- orthorhombic Ca8BiAsTe4Br2 in C222: r2SCAN hole effective mass m_h* harmonically averaged over directions 0.382 m0
- monoclinic K4InBrCl4 in Cm, ε_biax = +1.2% in the (001) plane: r2SCAN hole effective mass m_h* harmonically averaged over directions 1.022 m0, strain-induced change in total energy 0.773 meV/atom, average in-plane stress (tensile positive) 0.404 GPa
- tetragonal CsAgC2 in P4_2/mmc: LDA (remark: doubtful: it relaxed to a cell whose proportions differ from the given one's by over 8%) hole effective mass m_h* harmonically averaged over directions 1.214 m0
- RbMgCrCl6 in P312: PBEsol (remark: doubtful: two programs disagree under PBEsol) hole effective mass m_h* harmonically averaged over directions 6.035 m0
- pyrochlore indium disilicate, ε_biax = +2% in the (001) plane: GLLB-SC (remark: doubtful) hole effective mass m_h* harmonically averaged over directions 1.759 m0
- triclinic TiSOCl6 in P-1: rev-vdW-DF2 hole effective mass m_h* harmonically averaged over directions 2.472 m0
- orthorhombic strontium stannate in Pnma, [001], [010] shear strain component = +3.6%: r2SCAN+D3(BJ)-ATM hole effective mass m_h* harmonically averaged over directions 1.829 m0, strain-induced change in total energy 4.792 meV/atom, shearing stress 3.233 GPa
- γ-glycine (C2H5NO2) in P3_1, under an applied pressure of 1 GPa: r2SCAN+D3(BJ) (remark: doubtful) hole effective mass m_h* harmonically averaged over directions 5.159 m0
- triclinic C16H10ZnN4O2 in P-1, under an applied pressure of 6 GPa: rVV10 hole effective mass m_h* harmonically averaged over directions 1.606 m0
- rhombohedral CaLi4Sb2 in R-3m: LMBJ hole effective mass m_h* harmonically averaged over directions 0.338 m0
- C6H6S6 in P21/c: r2SCAN+D3(BJ) hole effective mass m_h* harmonically averaged over directions 3.471 m0
- hexagonal Mg2Y2O5 in P6_3/mmc: HSE06 (remark: doubtful) hole effective mass m_h* harmonically averaged over directions 1.443 m0
- trigonal ordered Mg0.25Zn0.75S0.75Te0.25 in P3m1: PBEsol hole effective mass m_h* harmonically averaged over directions 0.290 m0
- C14H14I6Sn in Cc: LDA (remark: doubtful) hole effective mass m_h* harmonically averaged over directions 1.471 m0
- tetragonal Sr2Ca2AsBiO in I4mm: PBEsol (remark: doubtful) hole effective mass m_h* harmonically averaged over directions 0.257 m0
- CsAlAsH in P3m1, +2.4% biaxial strain in the (0001) plane, other dimensions held: r2SCAN hole effective mass m_h* harmonically averaged over directions 1.177 m0, strain-induced change in total energy 8.810 meV/atom, average in-plane stress (tensile positive) 2.255 GPa
- K3AsP2 in C2/c: LDA (remark: doubtful) hole effective mass m_h* harmonically averaged over directions 2.161 m0
- trigonal Hf2SnS2Se4 in P3m1, under an applied pressure of 2 GPa: GLLB-SC hole effective mass m_h* harmonically averaged over directions 0.312 m0
- BiO2 in C2/c: r2SCAN hole effective mass m_h* harmonically averaged over directions 2.035 m0
- rhombohedral LaNi2TaO6 in R3: r2SCAN (remark: doubtful) hole effective mass m_h* harmonically averaged over directions 3.487 m0
- trigonal Ba2PbTe3 in P-3m1, ε_biax = +1% in the (0001) plane: r2SCAN hole effective mass m_h* harmonically averaged over directions 0.601 m0, strain-induced change in total energy 1.081 meV/atom, average in-plane stress (tensile positive) 0.461 GPa
- Zn2PN3 in Cmc21, -1.2% uniaxial strain along [100]: GLLB-SC hole effective mass m_h* harmonically averaged over directions 0.812 m0
- low cristobalite (silica): r2SCAN hole effective mass m_h* harmonically averaged over directions 1.867 m0
- tetragonal GeCO4 in I-4: PBEsol (remark: doubtful) hole effective mass m_h* harmonically averaged over directions 3.986 m0
- monoclinic Cs3PSeS2 in Cc: PBEsol+D3 (remark: doubtful) hole effective mass m_h* harmonically averaged over directions 2.302 m0
- rhombohedral Ba2MnB2O6 in R-3m: PBEsol (remark: not the ground state; doubtful) hole effective mass m_h* harmonically averaged over directions 2.226 m0
- C34H20F4O2 in P-1, at 1.5 GPa: mBEEF (remark: doubtful) hole effective mass m_h* harmonically averaged over directions 1.602 m0
- trigonal CsGeSbCl6 in P312: PBEsol (remark: doubtful) hole effective mass m_h* harmonically averaged over directions 7.452 m0
- tetragonal ordered Mg0.5Cd0.5O in P4/nmm: r2SCAN (remark: doubtful) hole effective mass m_h* harmonically averaged over directions 0.760 m0
- BaB2HfO6 in R-3: r2SCAN hole effective mass m_h* harmonically averaged over directions 2.915 m0, VRH shear modulus G 44.16 GPa, Young's modulus E in the Hill approximation 115.7 GPa, elastic stiffness constant C11 261.8 GPa, elastic stiffness constant C12 76.55 GPa
- monoclinic Mg3Nb2O8 in C2/m: mBJ (remark: doubtful) hole effective mass m_h* harmonically averaged over directions 3.506 m0
- triclinic C18H4I4N4S4 in P-1, under an applied pressure of 6 GPa: LDA hole effective mass m_h* harmonically averaged over directions 1.010 m0